We ran HSE06 on a regular As-As bond with added 2 H near the interface of Al2O3 on As-terminated In0.5Ga0.5As(001) (1.2 Å from interface 2 on the In0.5Ga0.5As side, bottom As-terminated In0.5Ga0.5As(001) surface in contact with Al2O3) (remark: one site in one model; one charge is only metastable; this method missed its lab check) and found that its thermodynamic charge-state transition energy (+1/0) from the valence band top of In0.5Ga0.5As is -0.52 eV.